{"formula": "dissociation of adsorbed N2H4 into adsorbed NH2NH and H on the Rh(211) surface precovered with 1.7 MeCp ligands per nm²", "case": "supercell area of 1.78 nm²", "xc": "RPBE//rev-vdW-DF2", "remark": "the layer has a lower arrangement that the search missed; the clean surface's cell may differ in width", "difference in gas-referenced transition-state energy between the covered and clean surfaces (covered − clean) [eV]": 0.14}
{"formula": "reaction Ir(CH2CHCHCH2)(Cp)* → Ir(CH2CHCHCH2)* + (Cp)* on Ir(211) precovered with 7.7 NH per nm²", "case": "supercell area of 1.82 nm²", "xc": "rev-vdW-DF2", "remark": "this method missed its lab check on clean surfaces' barriers; the clean surface was searched harder than the layer; the clean surface's value is doubtful", "difference in gas-referenced transition-state energy between the covered and clean surfaces (covered − clean) [eV]": 3.63}